Simulation summary

[HSE] Pt2CoIn (P4/mmm): elastic stiffness coefficient c13 = 149.8 GPa, elastic stiffness coefficient c33 = 246.3 GPa, elastic stiffness coefficient c44 = 82.19 GPa, largest atomic spin magnetic moment = 2.131 μ_B, ν_VRH = 0.344, vL (polycrystal) = 4.189 km s⁻¹
[GGA-PBEsol] Rb2MgCl2Br2 (I4/mmm): elastic stiffness coefficient c13 = 10.29 GPa, elastic stiffness coefficient c33 = 35.95 GPa, elastic stiffness coefficient c44 = 5.20 GPa, ν_VRH = 0.296, vL (polycrystal) = 3.171 km s⁻¹, transverse acoustic velocity vT in polycrystalline form = 1.706 km s⁻¹
[r²SCAN] ZrPtAg (#107): elastic stiffness coefficient c13 = 105.3 GPa, elastic stiffness coefficient c33 = 246.0 GPa, elastic stiffness coefficient c44 = 61.95 GPa, ν_VRH = 0.330
[GGA-PBEsol] Pt2CdCu (#99): elastic stiffness coefficient c13 = 161.4 GPa, elastic stiffness coefficient c33 = 208.7 GPa, elastic stiffness coefficient c44 = 80.37 GPa, ħω_p (directional average) = 6.470 eV, free-carrier plasma energy in the ab plane = 6.844 eV, Drude ħω_p (c-axis component) = 5.647 eV